First-principles data

1. L12 TaIr$_3$ (Pm-3m), under 2 GPa pressure: DFT (r2SCAN) (remark: without LO-TO splitting) maximum zone-center phonon frequency (no LO-TO splitting) 180 1/cm
2. NaTl$_3$Br$_4$ (Cmmm), uniaxial [010] strain of +3%: DFT (r2SCAN) (remark: without LO-TO splitting) maximum zone-center phonon frequency (no LO-TO splitting) 117 1/cm
3. GeSiO4 (Cmmm), at 9 GPa: DFT (PBEsol) (remark: without LO-TO splitting) maximum zone-center phonon frequency (no LO-TO splitting) 922 1/cm
4. Sn$_2$Ge$_2$SSe$_3$ (R3m): DFT (PBEsol) (remark: doubtful: it relaxed to a cell whose proportions differ from the given one's by over 8%; without LO-TO splitting) maximum zone-center phonon frequency (no LO-TO splitting) 217 1/cm
5. In3GaNAs3 (P3m1): optB88-vdW (remark: without LO-TO splitting) maximum zone-center phonon frequency (no LO-TO splitting) 460 1/cm
6. CuInGeS$_4$ (I-4), under biaxial strain of +1% in the (100) plane: DFT (PBEsol) (remark: without LO-TO splitting) maximum zone-center phonon frequency (no LO-TO splitting) 372 1/cm
7. Ni7Ag (Fm-3m), on the lattice of Pd7Ag: MACE-MPA-0 (machine-learned potential) (remark: without LO-TO splitting) maximum zone-center phonon frequency (no LO-TO splitting) 140 1/cm
8. Mg$_2$CaBN$_3$ (P6$_3$/mmc): MACE-MPA-0 (machine-learned potential) (remark: without LO-TO splitting) maximum zone-center phonon frequency (no LO-TO splitting) 1779 1/cm
9. CsKAsH (P3m1): hybrid DFT (HSE06) (remark: without LO-TO splitting) maximum zone-center phonon frequency (no LO-TO splitting) 1978 1/cm
10. Al$_4$P$_3$As (P-4m2), under biaxial strain of +1% in the (001) plane: DFT (r2SCAN) (remark: without LO-TO splitting) maximum zone-center phonon frequency (no LO-TO splitting) 461 1/cm
11. RbSr3ZnPAs2 (Pmm2): PET-OMAD-S (machine-learned potential) (remark: without LO-TO splitting) maximum zone-center phonon frequency (no LO-TO splitting) 240 1/cm
12. CdRh$_2$Al (Fm-3m), constrained to the CdRh$_2$In lattice: DFT (r2SCAN) (remark: without LO-TO splitting) maximum zone-center phonon frequency (no LO-TO splitting) 197 1/cm
13. Ca5B3O9F (Cm), +1.5% uniaxial strain along [010], other dimensions held: DFT (r2SCAN) (remark: without LO-TO splitting) maximum zone-center phonon frequency (no LO-TO splitting) 1331 1/cm
14. WMoIrCo (Pmmm), constrained to the WMoIrPt lattice: DFT (r2SCAN) (remark: without LO-TO splitting) maximum zone-center phonon frequency (no LO-TO splitting) 197 1/cm
15. NaGaS2 (I-42d): DFT (r2SCAN) (remark: without LO-TO splitting) maximum zone-center phonon frequency (no LO-TO splitting) 375 1/cm
16. SrRuO$_4$F (C2/m): DFT (r2SCAN) (remark: without LO-TO splitting) maximum zone-center phonon frequency (no LO-TO splitting) 933 1/cm